Calculated properties

formula & case & theory & remark & reverse activation barrier from the separately adsorbed products [eV] \\
\hline
the reaction MoCl5* → MoCl4* + Cl* on Si-terminated tetragonal MoSi2(112) precovered with 5.6 I per nm² & 1.24 nm² cell & RPBE//rev-vdW-DF2 & the surface itself rearranges; the layer rearranges into a higher form than its reference, and a lower one may exist; the search may have missed a lower arrangement of the layer; the top lies below the separated reactants or products & -1.20 \\